Computed values

r2SCAN+rVV10 gives the ligand transfer F* + BBr3 → Br* + BFBr2, which hands Br to a top Zn atom (originally bonded to 5 F) on ZnF₂(110) (lateral cell area of 1.65 nm²) (remark: not checked against measurements) an energy of the most strongly bound state found (relative to the separated reactants) of -2.14 eV.

rev-vdW-DF2//r2SCAN+rVV10 predicts that the ligand transfer F* + SiHCl(CH3)2 → Cl* + SiHF(CH3)2, which hands Cl to a top Al atom (originally bonded to 5 F) on α-AlF₃(11-20) surface (lateral cell area of 1.39 nm²) (remark: not checked against measurements) has an energy of the most strongly bound state found (relative to the separated reactants) of -1.32 eV.

rev-vdW-DF2//r2SCAN+rVV10 predicts that the ligand transfer F* + TiCl4 → Cl* + TiFCl3, which hands Cl to a top Hf atom (originally bonded to 5 F and 3 O; already with 2 Cl in place of as many F; already 2.8 Å from its original site) on F-terminated m-HfO₂(-111) (18.3 F nm⁻²) (lateral cell area of 1.31 nm²) (remark: not checked against measurements; the starting surface has a lower form; the surface is metastable, as it has a lower form) has an energy of the most strongly bound state found (relative to the separated reactants) of -1.25 eV and a reaction energy (from the most strongly bound state found to the separated products) of 1.52 eV.

r2SCAN+rVV10 gives the ligand transfer F* + Ga(CH3)3 → CH3* + GaF(CH3)2, which hands CH3 to a top Ga atom (originally bonded to 5 F) on fivefold-coordinated site on GaF₃(01-12) (lateral cell area of 2.01 nm²) (remark: not checked against measurements) an energy of the most strongly bound state found (relative to the separated reactants) of -2.64 eV and a reaction energy (from the most strongly bound state found to the separated products) of 2.85 eV.